cluster of 5 Co atoms on Ag(111), adsorption only, no surface reaction by RPBE (remark: the same calculation in r2SCAN+rVV10 missed its lab check) → energy of the heaped or upright form less the flat-lying form -0.39 eV
amorphous In-Ga-Zn oxide (In:Ga:Zn = 2:1:2), O atom (bonded to 3 In and 1 Zn; 2.88 Å from the defect) at an O vacancy holding two H (charge +2; as one H on metal and a hydroxyl; the missing O was bonded to 2 In, 1 Ga and 1 Zn; nearest metals Zn at 1.9 Å, In at 2.2 Å, Ga at 2.4 Å, In at 2.6 Å and Zn at 3.2 Å) by DFT-r2SCAN (remark: such values missed their lab check; a learned potential made the glass) → C_Q(¹⁷O) 3.25 MHz, EFG tensor asymmetry 0.38